Simulation summary

tetragonal NaMg4V3O12 (I-42d, tetragonal) by r2SCAN meta-GGA (remark: signs depend on the cell's orientation) → electro-optical coefficient r41 0.40 pm/V, electro-optical coefficient r63 0.39 pm/V
BaSn3S4 (Pm) by r2SCAN and r2SCAN+rVV10 (remark: signs depend on the cell's orientation) → electro-optical coefficient r53 -2.34 pm/V, electro-optical coefficient r21 -1.33 pm/V, electro-optical coefficient r13 -1.29 pm/V, electro-optical coefficient r51 0.95 pm/V
orthorhombic SrCaMgAs2 (Cmc2_1, orthorhombic) by r2SCAN and r2SCAN+rVV10 (remark: signs depend on the cell's orientation) → electro-optical coefficient r23 -2.29 pm/V, electro-optical coefficient r42 -1.28 pm/V, electro-optical coefficient r33 1.20 pm/V, electro-optical coefficient r51 0.69 pm/V, electro-optical coefficient r13 -0.54 pm/V
tetragonal ordered HgSn0.5Si0.5P2 (I-4, tetragonal) by r2SCAN meta-GGA (remark: signs depend on the cell's orientation) → electro-optical coefficient r63 -5.43 pm/V, electro-optical coefficient r41 -4.91 pm/V, electro-optical coefficient r51 0.96 pm/V, electro-optical coefficient r13 0.68 pm/V
luzonite Ga0.75Al0.25As (P-43m, cubic) by r2SCAN meta-GGA (remark: signs depend on the cell's orientation) → electro-optical coefficient r41 -1.95 pm/V
hexagonal Ba4OCl6 (P6_3mc, hexagonal) by r2SCAN and r2SCAN+rVV10 (remark: signs depend on the cell's orientation) → electro-optical coefficient r13 -0.50 pm/V, electro-optical coefficient r33 -0.38 pm/V, electro-optical coefficient r51 -0.25 pm/V
Mg4P6N12Te (I-43m) by r2SCAN meta-GGA (remark: signs depend on the cell's orientation) → electro-optical coefficient r41 -0.82 pm/V
orthorhombic GeS (Imm2, orthorhombic) by r2SCAN and r2SCAN+rVV10 (remark: signs depend on the cell's orientation) → electro-optical coefficient r23 10.7 pm/V, electro-optical coefficient r33 -6.43 pm/V, electro-optical coefficient r51 -3.33 pm/V, electro-optical coefficient r13 -2.24 pm/V, electro-optical coefficient r42 0.47 pm/V
melilite-type Sr2ZnGe2O7 by r2SCAN meta-GGA (remark: signs depend on the cell's orientation) → electro-optical coefficient r41 0.84 pm/V, electro-optical coefficient r63 0.02 pm/V
monoclinic Cu2ZnSiTeS3 (Cm, monoclinic) by r2SCAN meta-GGA (remark: signs depend on the cell's orientation) → electro-optical coefficient r62 -0.54 pm/V, electro-optical coefficient r21 -0.45 pm/V, electro-optical coefficient r42 0.20 pm/V, electro-optical coefficient r23 -0.20 pm/V
monoclinic ScP3O9 (Cc, monoclinic) by r2SCAN meta-GGA (remark: signs depend on the cell's orientation) → electro-optical coefficient r51 -0.24 pm/V, electro-optical coefficient r62 0.10 pm/V, electro-optical coefficient r53 -0.10 pm/V, electro-optical coefficient r31 0.01 pm/V
triclinic ordered Ba2SiTe2.5Se1.5 (P1, triclinic) by r2SCAN and r2SCAN+rVV10 (remark: signs depend on the cell's orientation) → electro-optical coefficient r53 -0.78 pm/V, electro-optical coefficient r22 -0.66 pm/V, electro-optical coefficient r31 -0.57 pm/V, electro-optical coefficient r43 -0.46 pm/V, electro-optical coefficient r21 0.45 pm/V, electro-optical coefficient r61 -0.44 pm/V
monoclinic AgGaTeSe (Cc, monoclinic) by r2SCAN and r2SCAN+rVV10 (remark: signs depend on the cell's orientation) → electro-optical coefficient r42 -5.82 pm/V, electro-optical coefficient r51 5.68 pm/V, electro-optical coefficient r23 -5.47 pm/V, electro-optical coefficient r13 5.22 pm/V, electro-optical coefficient r53 1.94 pm/V, electro-optical coefficient r31 1.39 pm/V
tetragonal CdBeTe2 (I-42d, tetragonal) by r2SCAN and r2SCAN+rVV10 (remark: signs depend on the cell's orientation) → electro-optical coefficient r63 -3.11 pm/V, electro-optical coefficient r41 -2.51 pm/V
orthorhombic Li2CdGeO4 (Pmn2_1, orthorhombic) by r2SCAN meta-GGA (remark: signs depend on the cell's orientation) → electro-optical coefficient r33 -1.59 pm/V, electro-optical coefficient r23 0.98 pm/V, electro-optical coefficient r13 0.64 pm/V, electro-optical coefficient r42 0.48 pm/V, electro-optical coefficient r51 0.15 pm/V
orthorhombic Ca2InAlS5 (Cmc2_1, orthorhombic) by r2SCAN meta-GGA (remark: signs depend on the cell's orientation) → electro-optical coefficient r23 2.60 pm/V, electro-optical coefficient r13 1.31 pm/V, electro-optical coefficient r33 1.08 pm/V, electro-optical coefficient r51 0.26 pm/V, electro-optical coefficient r42 -0.05 pm/V
cubic ordered ZnTe0.125Se0.875 (F-43m, cubic) by r2SCAN meta-GGA (remark: signs depend on the cell's orientation) → electro-optical coefficient r41 2.58 pm/V
PbAl2O4 (Ama2) by r2SCAN meta-GGA (remark: signs depend on the cell's orientation) → electro-optical coefficient r51 -3.13 pm/V, electro-optical coefficient r42 1.33 pm/V, electro-optical coefficient r13 -1.25 pm/V, electro-optical coefficient r23 -0.69 pm/V, electro-optical coefficient r33 0.05 pm/V
monoclinic Pr3Si2O7Cl3 (P2_1, monoclinic) by r2SCAN meta-GGA (remark: signs depend on the cell's orientation) → electro-optical coefficient r41 1.03 pm/V, electro-optical coefficient r32 -0.88 pm/V, electro-optical coefficient r63 0.84 pm/V, electro-optical coefficient r52 0.71 pm/V, electro-optical coefficient r43 -0.65 pm/V, electro-optical coefficient r22 -0.59 pm/V
Pb3Zr2TiO9 (Cm) by r2SCAN meta-GGA (remark: signs depend on the cell's orientation) → electro-optical coefficient r13 2.57 pm/V, electro-optical coefficient r51 1.59 pm/V, electro-optical coefficient r62 1.56 pm/V, electro-optical coefficient r21 0.71 pm/V
MgZnSe2 (Cm) by r2SCAN and r2SCAN+rVV10 (remark: signs depend on the cell's orientation) → electro-optical coefficient r62 0.64 pm/V, electro-optical coefficient r13 -0.59 pm/V, electro-optical coefficient r51 -0.53 pm/V, electro-optical coefficient r33 -0.48 pm/V
tetragonal ordered AlSb0.5P0.5 (I-42d, tetragonal) by r2SCAN and r2SCAN+rVV10 (remark: signs depend on the cell's orientation) → electro-optical coefficient r41 0.97 pm/V, electro-optical coefficient r63 0.91 pm/V
monoclinic AsS2 (C2, monoclinic) by r2SCAN and r2SCAN+rVV10 (remark: signs depend on the cell's orientation) → electro-optical coefficient r63 0.40 pm/V, electro-optical coefficient r32 0.00 pm/V
γ-Sr2GeSe4 by r2SCAN and r2SCAN+rVV10 (remark: signs depend on the cell's orientation) → electro-optical coefficient r42 3.51 pm/V, electro-optical coefficient r23 3.51 pm/V, electro-optical coefficient r51 -2.85 pm/V, electro-optical coefficient r13 -2.83 pm/V, electro-optical coefficient r33 2.31 pm/V